amorphous Al2O3 with 7.2 OH per nm², reaction OctSH → C8H17S* + H* (by S-H scission; OctSH = 1-octanethiol), 2.22 nm² cell by rev-vdW-DF2//r2SCAN+rVV10 (remark: not checked against measurements; one patch of a glass that a learned potential made; the slab has a lower form) -> reaction energy from the separated reactants to the adsorbed products -0.60 eV
elementary step CH$_{3}$C(C)CHC(C)CH$_{3}$* + O* → CH$_{3}$C(C)CHC(C)CH$_{2}$* + OH* on Ru(0001) by RPBE//rev-vdW-DF2 (remark: not checked against measurements) -> reaction energy relative to isolated adsorbed species, without coadsorbate interactions 1.00 eV
clean Ta(110) slab, etch step HBr(g) → Br (on 3 Ta) + H (on 3 Ta) (HBr breaking its H-Br bond), 1.23 nm^2 surface supercell by RPBE//r2SCAN+rVV10 (remark: not checked against measurements) -> energy of the product relative to the separated reactants -2.92 eV
Rh(111) with a terrace Br coverage of 4.0 nm⁻², etch step *RhBr + *Br → RhBr2(g) (the Rh is an adatom, and takes Br from the terrace), 0.99 nm^2 surface supercell by rev-vdW-DF2//r2SCAN+rVV10 (remark: not checked against measurements; another form of the site takes a further ligand with no barrier; its electronic state is in doubt; r2SCAN+rVV10's magnetism here may be an artefact) -> reaction energy to the adsorbed products, before desorption -0.35 eV, reaction energy to the most stable adsorbed product state found -0.44 eV
TiN(111), with a full layer of O in the places of the next N, and H on one O in three, carrying the product of O-H* + RuO4 → O* and (RuO4·H)*, reaction RuO3(OH)* + H2 → RuHO3* + H2O, simulation cell cross-section 0.93 nm² by rev-vdW-DF2//r2SCAN+rVV10 (remark: not checked against measurements; the reference surface relaxed to a lower form) -> reaction energy from the separated reactants to the adsorbed products -1.09 eV, ΔE, separated reactants → separated products 0.11 eV, energy cost of desorbing the volatile by-product 1.20 eV
the reaction Si2Cl6* → SiCl2SiCl3* + Cl* on Ni/Si-terminated NiSi(111) by optB88-vdW//rev-vdW-DF2 (remark: not checked against measurements) -> reaction energy relative to isolated adsorbed species, without coadsorbate interactions -1.59 eV
clean Si(001)-2×1, strained by +3.0% in its plane, with its top layer of Sb, reaction 2 Sb (top layer) → Sb2(g) + a dimer vacancy (desorption of a group V dimer) at the two atoms of one dimer (bare Sb and bare Sb), periodic surface cell, 2.51 nm² by RPBE//r2SCAN+rVV10 (remark: not checked against measurements; for the first to leave a perfect terrace) -> energy of reaction to the separated products 4.23 eV
clean wurtzite ZnO(10$\bar{1}$0) surface, etch step PF3(g) → F (on 2 Zn) + PF2 (on 1 O and 1 Zn) (PF3 breaking its P-F bond), supercell cross-section 1.34 nm² by HSE06-D3(BJ)//r2SCAN+rVV10 (remark: not checked against measurements) -> energy change on forming the product from the separated reactants -1.52 eV